tetragonal Ba₂TiSi₂O₈(100)/TiO₂(112) [I4₁/amd] heterostructure
functional: r2SCAN+rVV10 with HSE06 band edges
valence band offset ΔEv (positive if lower in the substrate): -1.36 eV
conduction band offset ΔEc (positive if lower in the substrate): 0.910 eV

P42/mnm TiO2(110) on P42/mnm MgF2(110), fit 4
functional: r2SCAN+rVV10
W_sep: 0.679 J/m²
minimum atom–atom distance between film and substrate: 1.91 Å
interface dipole: -0.0331 eV

B2 TbMg(100)/orthorhombic YCuS₂(101)
functional: r2SCAN+rVV10
minimum atom–atom distance between film and substrate: 2.81 Å
interface dipole: -0.888 eV

I-42d MgGeP2(110) on R-3m RbDyO2(10-11)
functional: r2SCAN+rVV10 with HSE06 band edges
remark: 4f levels left out
valence band offset ΔEv (positive if lower in the substrate): 2.69 eV
conduction band offset ΔEc (positive if lower in the substrate): -0.264 eV

R-3m KDyS2(0001) on P63/mmc MoTe2(0001)
functional: r2SCAN+rVV10 with HSE06 band edges
remark: 4f levels left out
valence band offset ΔEv (positive if lower in the substrate): 0.724 eV
conduction band offset ΔEc (positive if lower in the substrate): 2.68 eV

hexagonal MoSe₂(0001)/orthorhombic BaBr₂(001)
functional: r2SCAN+rVV10
W_sep: 0.276 J/m²
minimum atom–atom distance between film and substrate: 3.42 Å
interface dipole: -0.145 eV

hexagonal Ti₂InN(0001)/hexagonal WS₂(0001)
functional: r2SCAN+rVV10
remark: this method failed a lab check: work of separation
W_sep: 2.46 J/m²

tetragonal Mo₃B₂(100)/cubic TiC(100)
functional: r2SCAN+rVV10
W_sep: 4.48 J/m²
minimum atom–atom distance between film and substrate: 2.12 Å
interfacial contact potential: -0.0453 eV

zinc-blende AlSb(110)/half-Heusler ZrCoBi(110) heterostructure
functional: r2SCAN+rVV10 with HSE06 band edges
valence band offset ΔEv (positive if lower in the substrate): -0.357 eV
conduction band offset ΔEc (positive if lower in the substrate): -0.0985 eV

trigonal Co₂AlSi₂(011̄1)/tetragonal Ga₂AsP(100) [zincblende (110)]
functional: r2SCAN+rVV10
minimum atom–atom distance between film and substrate: 2.26 Å
interface dipole: -0.312 eV

cubic NaCl(100)/rock-salt KI(100) heterostructure
functional: r2SCAN+rVV10 with HSE06 band edges
valence band offset ΔEv (positive if lower in the substrate): -1.74 eV
conduction band offset ΔEc (positive if lower in the substrate): 0.235 eV

cubic NaCl(100)/tetragonal BaTiO₃(100) heterostructure
functional: r2SCAN+rVV10 with HSE06 band edges
valence band offset ΔEv (positive if lower in the substrate): -0.190 eV
conduction band offset ΔEc (positive if lower in the substrate): 3.21 eV

tetragonal YSi₂(001)/orthorhombic SrRuO₃(010)
functional: r2SCAN+rVV10
W_sep: 3.24 J/m²
minimum atom–atom distance between film and substrate: 1.73 Å
interfacial contact potential: -0.258 eV

Fm-3m Cu(110) on Pnma ScAlO3(100)
functional: r2SCAN+rVV10
minimum atom–atom distance between film and substrate: 2.07 Å
interface dipole: 0.823 eV

pyroxene-type BiGaO₃(100)/orthorhombic ScAlN₂(010) [wurtzite (10-10)]
functional: r2SCAN+rVV10
W_sep: 2.35 J/m²
minimum atom–atom distance between film and substrate: 2.03 Å
interface dipole: 1.12 eV

fcc Al(100)/orthorhombic NaAlF₄(010)
functional: r2SCAN+rVV10
remark: this method failed a lab check: work of separation
W_sep: 0.223 J/m²

monoclinic NbSe₃(001)/cubic Ag₂O(100) interface
functional: r2SCAN+rVV10 with HSE06 band edges
remark: this method failed a lab check: a barrier's change between two metals on one substrate
barrier height ΦBn: 0.219 eV
barrier height ΦBp: 0.812 eV

Fm-3m ThP(100) on F-43m BN(100)
functional: r2SCAN+rVV10 with HSE06 band edges
remark: this method failed a lab check: a barrier's change between two metals on one substrate
barrier height ΦBn: 2.52 eV
barrier height ΦBp: 3.27 eV

ZnBe₂Se₃ [Cc]
functional: r²SCAN
compression modulus: 74 GPa

orthorhombic K₂Se₃(110)/orthorhombic Rb₂Se₃(110)
functional: r2SCAN+rVV10
W_sep: 0.550 J/m²
minimum atom–atom distance between film and substrate: 3.28 Å
interface dipole: 0.235 eV

cubic HfPdSn(100)/zinc-blende ZnTe(100), coincidence cell 2
functional: r2SCAN+rVV10
W_sep: 1.87 J/m²
minimum atom–atom distance between film and substrate: 2.69 Å
interface dipole: -0.0741 eV

MgB₂O₄ [C2/c]
functional: r²SCAN
G-modulus: 102 GPa
E-modulus: 253 GPa

Fm-3m Pt(111) on R-3m MoB2(10-14)
functional: r2SCAN+rVV10
W_sep: 4.12 J/m²
minimum atom–atom distance between film and substrate: 2.07 Å
interfacial contact potential: 1.02 eV

bcc Ta(110)/cubic Ge(110)
functional: r2SCAN+rVV10
remark: this method failed a lab check: work of separation
W_sep: 3.29 J/m²